First-principles data

crystal & symmetry & case & theory & result \\
\hline
TiNb2N3 & P-3m1 & on the lattice of HfNb2N3 & r2SCAN & mean nearest-neighbour distance 2.213 Å; mean distance between the titanium site and the 6 closest atoms 2.181 Å \\
Co4GeSi3 & R3 & +0.75% shear strain between [0001] and [11-20] & PBEsol & mean nearest-neighbour distance 2.311 Å; shortest Co nearest-neighbour distance 2.296 Å; longest Co–X distance (X = first-shell neighbor) 2.769 Å \\
In3GaSe3S & P3m1 & +6.75% shear strain between [1-100] and [0001] & r2SCAN+D3(BJ) & mean nearest-neighbour distance 2.566 Å; shortest In nearest-neighbour distance 2.531 Å; longest In–X distance (X = first-shell neighbor) 2.781 Å \\
Ga5AlN4As2 & P3m1 & +1.5% shear strain between [0001] and [1-100] & PBEsol & mean nearest-neighbour distance 2.020 Å; shortest As nearest-neighbour distance 2.330 Å; longest As–X distance (X = first-shell neighbor) 2.491 Å \\
Cr2HfTiN4 & P2/m & +2.4% shear strain between [100] and [010] & PBE & mean nearest-neighbour distance 2.102 Å; shortest Hf nearest-neighbour distance 2.175 Å; longest Hf–X distance (X = first-shell neighbor) 2.198 Å \\
Mg5Hg3 & P63/mcm & +1.5% shear strain between [1-100] and [11-20] & PBE & mean nearest-neighbour distance 2.860 Å; shortest Mg nearest-neighbour distance 2.826 Å; longest Mg–X distance (X = first-shell neighbor) 3.746 Å \\
Cu2CdSnO4 & P-3m1 & +1.6% biaxial strain in the (11-20) plane, other dimensions held & r2SCAN & mean nearest-neighbour distance 1.925 Å; shortest Sn nearest-neighbour distance 2.225 Å; longest Sn–X distance (X = first-shell neighbor) 2.241 Å \\
Y2In3BN6 & Cm & on the lattice of Sc2In3BN6 & PBE & mean nearest-neighbour distance 1.959 Å; mean distance between the yttrium site and the 4 closest atoms 2.215 Å \\
GdErV2O8 & I-4m2 & +3.6% shear strain between [110] and [001] & PBE & mean nearest-neighbour distance 1.820 Å; shortest O nearest-neighbour distance 1.711 Å; longest O–X distance (X = first-shell neighbor) 1.726 Å \\
MnCdCl4 & - & 2D sheet & PBEsol & mean nearest-neighbour distance 2.536 Å; thickness excluding van der Waals radii 2.845 Å; a-axis lattice constant 3.719 Å; lattice parameter b 6.476 Å; mean distance between the manganese site and the 6 closest atoms 2.523 Å \\
β-Ge3N4 & - & +1.6% uniaxial strain along [0001], other dimensions held & PBE & mean nearest-neighbour distance 1.862 Å; shortest N nearest-neighbour distance 1.856 Å; longest N–X distance (X = first-shell neighbor) 1.872 Å \\
AlCu & P21/m & +2% biaxial strain in the (010) plane, other dimensions held & PBEsol & mean nearest-neighbour distance 2.541 Å; shortest Al nearest-neighbour distance 2.530 Å; longest Al–X distance (X = first-shell neighbor) 2.987 Å \\
Fe5Co3 & Im-3m & +3% biaxial strain in the (111) plane, other dimensions held & PBEsol & mean nearest-neighbour distance 2.427 Å; shortest Fe nearest-neighbour distance 2.427 Å; longest Fe–X distance (X = first-shell neighbor) 2.491 Å \\
NbSiC2 & R3m & +3.6% shear strain between [11-20] and [1-100] & PBE & mean nearest-neighbour distance 1.958 Å; shortest C nearest-neighbour distance 1.913 Å; longest C–X distance (X = first-shell neighbor) 2.064 Å \\
Hf2NbC3 & P-3m1 & on the lattice of Ta2NbC3 & PBE & mean nearest-neighbour distance 2.229 Å; mean distance between the hafnium site and the 6 closest atoms 2.256 Å \\
Sb4S4BrI3 & Pm & +1% uniaxial strain along [001], other dimensions held & PBE+D3(BJ) & mean nearest-neighbour distance 2.698 Å; shortest S nearest-neighbour distance 2.505 Å; longest S–X distance (X = first-shell neighbor) 2.689 Å \\
YSc2GaN4 & P4mm & on the lattice of YSc2InN4 & PBE & mean nearest-neighbour distance 2.165 Å; mean distance between the gallium site and the 5 closest atoms 2.277 Å \\
YGaAlN3 & P3m1 & on the lattice of ScGaAlN3 & PBE & mean nearest-neighbour distance 1.926 Å; mean distance between the yttrium site and the 4 closest atoms 2.135 Å \\
V3Te4 & C2/m & on the lattice of V3Se4 & PBEsol & mean nearest-neighbour distance 2.497 Å; mean distance between the Te site and its first-shell neighbors 2.553 Å \\
rutile-type SiO2 & - & +6.75% shear strain between [001] and [110] & LDA & mean nearest-neighbour distance 1.741 Å; shortest O nearest-neighbour distance 1.718 Å; longest O–X distance (X = first-shell neighbor) 1.811 Å \\
AuInAsCl & Pmn21 & on the lattice of AuInPCl & PBE+D3(BJ) & mean nearest-neighbour distance 2.484 Å; mean distance between the arsenic site and the 4 closest atoms 2.614 Å \\
CoPtPd2Si4 & Pm & +3% uniaxial strain along [010], other dimensions held & PBEsol & mean nearest-neighbour distance 2.369 Å; shortest Si nearest-neighbour distance 2.324 Å; longest Si–X distance (X = first-shell neighbor) 2.687 Å \\
In2Ga2P3Sb & P1 & on the lattice of In2Ga2As3Sb & PBE & mean nearest-neighbour distance 2.564 Å; mean distance between the phosphorus site and the 4 closest atoms 2.585 Å \\
Bi2Sb2SeTe5 & - & sheet, +3% uniaxial strain along a shortest lattice vector, other dimensions held & PBEsol & mean nearest-neighbour distance 3.010 Å; thickness excluding van der Waals radii 7.340 Å; shortest Se nearest-neighbour distance 3.051 Å; longest Se–X distance (X = first-shell neighbor) 3.098 Å \\
TaVCN & P31m & +1.5% uniaxial strain along [11-20], other dimensions held & r2SCAN & mean nearest-neighbour distance 2.147 Å; shortest V nearest-neighbour distance 2.115 Å; longest V–X distance (X = first-shell neighbor) 2.163 Å \\
W3MoS8 & P-6m2 & +1.2% shear strain between [0001] and [11-20] & rVV10 & mean nearest-neighbour distance 2.439 Å; shortest Mo nearest-neighbour distance 2.435 Å; longest Mo–X distance (X = first-shell neighbor) 2.436 Å \\
Ge5Si9 & Cm & +1.2% shear strain between [001] and [010] & PBE & mean nearest-neighbour distance 2.391 Å; shortest Ge nearest-neighbour distance 2.415 Å; longest Ge–X distance (X = first-shell neighbor) 2.490 Å \\
Bi2O2Se & I4/mmm & +3.6% biaxial strain in the (110) plane, other dimensions held & PBEsol & mean nearest-neighbour distance 2.540 Å; shortest O nearest-neighbour distance 2.344 Å; longest O–X distance (X = first-shell neighbor) 2.344 Å \\
Ni3Ag3Al2 & Pmm2 & +2% biaxial strain in the (001) plane, other dimensions held & PBE & mean nearest-neighbour distance 2.664 Å; shortest Ni nearest-neighbour distance 2.570 Å; longest Ni–X distance (X = first-shell neighbor) 3.039 Å \\
Sc2InN3 & P-3m1 & +2.4% biaxial strain in the (0001) plane, other dimensions held & PBE & mean nearest-neighbour distance 2.304 Å; shortest N nearest-neighbour distance 2.284 Å; longest N–X distance (X = first-shell neighbor) 2.368 Å \\
YN & Fm-3m & on the lattice of InN & PBE & mean nearest-neighbour distance 2.355 Å; mean distance between the yttrium site and the 6 closest atoms 2.355 Å \\
BN & P-6m2 & +1% uniaxial strain along [11-20], other dimensions held & rev-vdW-DF2 & mean nearest-neighbour distance 1.452 Å; shortest N nearest-neighbour distance 1.452 Å; longest N–X distance (X = first-shell neighbor) 1.459 Å \\